First-principles data

Q: What does rVV10 give for Zr2PbGeS6Se2 [No. 8]?
A: The lowest ω_opt(Γ) (< 0 if imaginary) is 25.79 cm^-1.

Task: estimate the r2SCAN result for Cd2STe [No. 156].
Answer: lowest ω_opt(Γ) (< 0 if imaginary) 23.25 cm^-1

Task: estimate the HISS result for TiGeO4 [I-4m2] (-1.2% biaxial strain in the (110) plane).
Answer: lowest ω_opt(Γ) (< 0 if imaginary) 202.2 cm^-1

Task: estimate the PET-MAD-S 1.6 (machine-learned potential) result for Ba2Ag2AsBi [No. 187].
Answer: lowest ω_opt(Γ) (< 0 if imaginary) 34.76 cm^-1

Task: estimate the PBEsol result for BaSr3SbBr5 [Imm2] (-2.4% biaxial strain in the (010) plane, other dimensions held).
Answer: lowest ω_opt(Γ) (< 0 if imaginary) 32.95 cm^-1

Task: estimate the SevenNet-l3i5+D3(BJ) (machine-learned potential) result for RbBa2TaO5 [No. 71].
Answer: lowest ω_opt(Γ) (< 0 if imaginary) 54.62 cm^-1

Q: What does PBEsol give for MgCd3Te4 [No. 25] (sheared by +1.2% between the [001] and [010] axes)?
A: The lowest ω_opt(Γ) (< 0 if imaginary) is 32.48 cm^-1.

Task: estimate the PBEsol result for CsHgBiF6 [No. 149].
Answer: lowest ω_opt(Γ) (< 0 if imaginary) 17.71 cm^-1, relative permittivity ε_r (electronic contribution, averaged over directions) 2.478, long-wavelength refractive index n_∞ averaged over polarisation directions 1.574 and optical birefringence (extraordinary minus ordinary) -0.163

Q: What does r2SCAN give for ZrSnO4 [Cmmm] (at 8 GPa)?
A: The lowest ω_opt(Γ) (< 0 if imaginary) is 84.75 cm^-1.

Q: What does PET-MAD-S 1.6 (machine-learned potential) give for VCuAl2 [No. 123]?
A: The lowest ω_opt(Γ) (< 0 if imaginary) is 189.7 cm^-1.

Task: estimate the HISS result for SrAg5 [No. 216].
Answer: lowest ω_opt(Γ) (< 0 if imaginary) 48.81 cm^-1

Task: estimate the r2SCAN result for Ni2CuSi [I4/mmm].
Answer: lowest ω_opt(Γ) (< 0 if imaginary) 166.0 cm^-1

Q: What does r2SCAN give for Cs2Cd2SSe2 [C2/m]?
A: The lowest ω_opt(Γ) (< 0 if imaginary) is 30.60 cm^-1.

Task: estimate the HSEsol result for Re2CoSn3 [Cmmm].
Answer: lowest ω_opt(Γ) (< 0 if imaginary) -148.8 cm^-1

Task: estimate the r2SCAN result for SnGe3C2 [No. 8] (at 2 GPa).
Answer: lowest ω_opt(Γ) (< 0 if imaginary) 73.96 cm^-1

Q: What does MEAM (force field) give for alpha-Ti (-0.5% strain applied along the [11-20] axis)?
A: The lowest ω_opt(Γ) (< 0 if imaginary) is 169.6 cm^-1.